Computed values

We ran GGA-PBEsol on TiCo (space group Pm-3m, no. 221) (on the lattice of TiOs) and found that its total magnetic moment per atom is 0.44 μB/atom. When CrTiHfN3 (space group P3m1, no. 156) is calculated with r²SCAN, the total magnetic moment per atom is 0.00 μB/atom. When Nb2MoVO8 (space group Pm, no. 6) is calculated with BLYP, the total magnetic moment per atom is 0.15 μB/atom. We ran LDA on FeCoPt (space group P3m1) and found that its total magnetic moment per atom is 1.53 μB/atom. When Fe2Co3Ni3 (space group P4mm, no. 99) is calculated with GGA-PBEsol, the total magnetic moment per atom is 1.49 μB/atom. When CaMnSSe (space group Cm, no. 8) (+1.6% uniaxial strain along [100], other dimensions held) is calculated with AM05, the total magnetic moment per atom is 0.00 μB/atom. When HfVO4 (space group P21) (+1% biaxial strain in the (010) plane) is calculated with GGA-PBEsol, the total magnetic moment per atom is 0.17 μB/atom. When Co2RuAl (space group Fm-3m) is calculated with GGA-PBEsol, the total magnetic moment per atom is 1.01 μB/atom. When CoPd3Ni2 (space group Amm2) (+2% biaxial strain in the (001) plane) is calculated with GGA-PBE, the total magnetic moment per atom is 0.75 μB/atom. When CrBiMoSb3 (space group Pm) (-1.2% uniaxial strain along [100]) is calculated with PW91, the total magnetic moment per atom is 0.80 μB/atom. When TiCr2MoN4 (space group Pmm2, no. 25) is calculated with GGA-PBEsol, the total magnetic moment per atom is 0.02 μB/atom. When CrAu4 (space group I4/m, no. 87) (spins alternating (110) planes) is calculated with GGA-PBE, the total magnetic moment per atom is 0.00 μB/atom.